Simulation summary

Al4NiScSi2 (R-3m); r2SCAN; density: 3.24 g/cm^3; atomization energy per atom: 4.48 eV per atom; D(EF): 0.21 per eV per atom
Mg6SiSb2Te (Cmmm); PBE; density: 3.22 g/cm^3; E_hull (compound itself excluded from the hull): 118 meV/atom; atomization energy per atom: 2.43 eV per atom
BaTl2 (P63/mmc); r2SCAN; density: 8.73 g/cm^3; E_hull (compound itself excluded from the hull): -68 meV/atom; atomization energy per atom: 2.58 eV per atom; D(EF): 0.12 per eV per atom
Au4In3Sn2 (P63/mmc); r2SCAN; density: 10.98 g/cm^3; E_hull (compound itself excluded from the hull): -3 meV/atom; atomization energy per atom: 3.27 eV per atom; D(EF): 0.30 per eV per atom